Computed values

compound & space group & system & theory & result \\
\hline
rhombohedral GeP$_{2}$S$_{6}$ & R3 & - & a photovoltaic cell's simulation (drift-diffusion, with HSE06's gap and AMSET on r2SCAN's bands) & photovoltaic efficiency η in sunlight 12.24 %; FF under sunlight 80 %; J$_{sc}$/P$_{in}$ under sunlight 149 mA/W; Voc (solar illumination) 1.02 V \\
SbSiTe3 & R-3 & - & a photovoltaic cell's simulation (drift-diffusion, with HSE06's gap and AMSET on r2SCAN's bands) & photovoltaic efficiency η in sunlight 4.11 %; FF under sunlight 51 %; J$_{sc}$/P$_{in}$ under sunlight 430 mA/W; Voc (solar illumination) 0.19 V \\
tetragonal Al$_{4}$InSb$_{5}$ & I$\bar{4}$ & light: sun, lifetime: 1, gap: HSE06, bands: semilocal & a photovoltaic cell's simulation (drift-diffusion, with HSE06's gap and AMSET on r2SCAN's bands) & photovoltaic efficiency η in sunlight 13.0 %; Voc (solar illumination) 0.80 V; J$_{sc}$/P$_{in}$ under sunlight 207 mA/W; FF under sunlight 79 % \\
NaNbO3 & R3c & - & a photovoltaic cell's simulation (drift-diffusion, with HSE06's gap and AMSET on r2SCAN's bands) & photovoltaic efficiency η in sunlight 0 % \\
orthorhombic SnSrS$_{3}$ & Pnma & - & a photovoltaic cell's simulation (drift-diffusion, with HSE06's gap and AMSET on r2SCAN's bands) & photovoltaic efficiency η in sunlight 8.56 %; FF under sunlight 78 %; J$_{sc}$/P$_{in}$ under sunlight 130 mA/W; Voc (solar illumination) 0.85 V \\
tetragonal ZnAg$_{2}$GeTe$_{4}$ & I$\bar{4}$ & - & a photovoltaic cell's simulation (drift-diffusion, with HSE06's gap and AMSET on r2SCAN's bands) & photovoltaic efficiency η in sunlight 5.48 %; FF under sunlight 56 %; J$_{sc}$/P$_{in}$ under sunlight 418 mA/W; Voc (solar illumination) 0.24 V \\